First-principles data

An aluminum–gallium defect pair (Al_{Ge}–Ga_{Ge}) in rutile germania (most stable geometry for each charge state) was studied in HSE (remark: the pair may not be bound; not checked against measurements), where its transition level above valence band (-1/-2) equals 0.85 eV, its pressure coefficient of the transition level's height above the valence band (-1/-2) equals 4 meV/GPa and its pressure coefficient of the transition level's depth below the conduction band (-1/-2) equals 49 meV/GPa.
Beryllium at the scandium position in cubic scandia (Ia-3) (at the 24d position, 6 × O at ⟨d⟩ = 2.12 Å) was studied in DD-RSH-CAM (remark: the host's gap may be too wide; this method missed its lab check), where its transition level above valence band (+3/+1) equals 1.80 eV, its transition level below conduction band (+3/+1) equals 5.48 eV, its transition level above valence band (+1/-1) equals 2.34 eV and its transition level below conduction band (+1/-1) equals 4.93 eV.
Calcium at the gallium position in GaP (gallium phosphide) was studied in DD-RSH-CAM (remark: a charge may not be stable; this method missed its lab check), where its transition level above valence band (+1/0) equals 0.27 eV, its transition level below conduction band (+1/0) equals 2.04 eV, its transition level above valence band (0/-1) equals 0.49 eV and its transition level below conduction band (0/-1) equals 1.82 eV.
Technetium at the titanium position in rutile titanium dioxide (P42/mnm) (μ_tot(q = +2) = 1 μB, μ_tot(q = +1) = 2 μB) was studied in DD-r2SCAN (remark: depends on the cell's size), where its transition level above valence band (+2/+1) equals 1.38 eV and its transition level below conduction band (+2/+1) equals 2.09 eV.
Within r²SCAN, aluminum at the yttrium position in cubic yttria (Ia-3) (yttrium site having 6 oxygen neighbours, mean distance 2.28 Å, excess of spin-up over spin-down worth 1 μB at charge +1 and 0 μB at charge 0) (remark: this method missed its lab check) is found to have a transition level above valence band (+1/0) of 0.23 eV and a transition level below conduction band (+1/0) of 4.44 eV.
Within HSE, Ti on Zr's site in monoclinic ZrO2 (P21/c) (net spin 0 μB at charge 0 and 1 μB at charge -1) is found to have a transition level above valence band (0/-1) of 3.73 eV and a transition level below conduction band (0/-1) of 1.56 eV.
Within HSE06 + a hydrogenic model with r2SCAN's band mass, a lithium interstitial in wurtzite cadmium sulphide (P63mc) (remark: a lower state may be missing; this method missed its lab check) is found to have a transition level above valence band (+1/0) of 2.20 eV and a transition level below conduction band (+1/0) of 0.03 eV. When CdS (P63mc) is measured, the defect level below the conduction band is 28.6 meV, or 0.0286 eV (for Li, donor, interstitial) and the defect level below the conduction band is 28 meV (for Li, donor, interstitial).
Si on Al's site next to Si on Al's site in theta-Al2O3 (C2/m) (in its lowest form at each charge) was studied in DD-r2SCAN (remark: the pair may not be bound; its two charges lie on unlike sites or axes; not checked against measurements), where its transition level above valence band (+2/0) equals 6.64 eV, its pressure coefficient of the transition level's height above the valence band (+2/0) equals 4 meV/GPa and its pressure coefficient of the transition level's depth below the conduction band (+2/0) equals 41 meV/GPa.
Within HSE06 on r2SCAN geometries, a single interstitial W atom in a-HfO2 (mean over the most stable site of each cell) (remark: not checked against measurements; a learned potential made the glass; an electronic state is unsure) is found to have a transition level above valence band (+5/+4) of 3.08 eV and a transition level above valence band (+4/+2) of 3.53 eV.
Se vacancy filled by CH3 in a freestanding 2H-MoSe2 monolayer was studied in r2SCAN+rVV10 with spin–orbit coupling (remark: the same atoms are lower as another defect; such values missed their lab check), where its transition level above valence band (+1/0) equals 0.73 eV, its transition level below conduction band (+1/0) equals 0.73 eV, its transition level relative to the vacuum level (+1/0) equals -4.75 eV, its transition level above valence band (0/-1) equals 1.54 eV, its transition level below conduction band (0/-1) equals -0.08 eV and its transition level relative to the vacuum level (0/-1) equals -3.94 eV.
Silver at the zirconium position in Pb2ZrTiO6 (PZT 50/50) (R3m) was studied in r2SCAN with HSE06 band edges (remark: less sure for a partly filled d or f shell; the host's gap is unsure), where its transition level above valence band (+3/0) equals 0.61 eV, its transition level below conduction band (+3/0) equals 3.27 eV, its transition level above valence band (0/-1) equals 0.73 eV, its transition level below conduction band (0/-1) equals 3.15 eV, its transition level above valence band (-1/-2) equals 0.98 eV and its transition level below conduction band (-1/-2) equals 2.89 eV.
Vanadium at the silicon position in 3C-silicon carbide (μ_tot(q = +1) = 0 μB, μ_tot(q = 0) = 1 μB) was studied in HISS (remark: this method missed its lab check), where its transition level above valence band (+1/0) equals 1.12 eV and its transition level below conduction band (+1/0) equals 1.63 eV.
Within DD-r2SCAN, ruthenium at the zinc position in ZnO (zinc oxide) (net magnetization 0 μB (q = +2), 1 μB (q = +1), metastable geometry for q = +1) is found to have a transition level above valence band (+2/+1) of 2.03 eV and a transition level below conduction band (+2/+1) of 1.32 eV.
Within HSE, cobalt at the boron position in Al7BN8 (Cm) (atomically ordered alloy) (remark: less sure for a partly filled d or f shell; the host's gap may be too narrow; this method missed its lab check) is found to have a transition level above valence band (+1/0) of 0.21 eV, a transition level below conduction band (+1/0) of 4.83 eV, a transition level above valence band (0/-1) of 1.59 eV and a transition level below conduction band (0/-1) of 3.46 eV.
Hf on Zn's site in zinc-blende ZnS (F-43m) was studied in DD-RSH-CAM (remark: spin-orbit coupling matters here, and is left out; less sure for a partly filled d or f shell), where its transition level above valence band (+2/+1) equals 2.56 eV, its transition level below conduction band (+2/+1) equals 1.53 eV, its transition level above valence band (+1/0) equals 3.55 eV and its transition level below conduction band (+1/0) equals 0.54 eV.
Within DD-RSH-CAM, ruthenium at the zirconium position in ZrSiO4 (zirconium silicate) (I41/amd) (remark: less sure for a partly filled d or f shell) is found to have a transition level above valence band (-1/-2) of 5.31 eV and a transition level below conduction band (-1/-2) of 2.69 eV.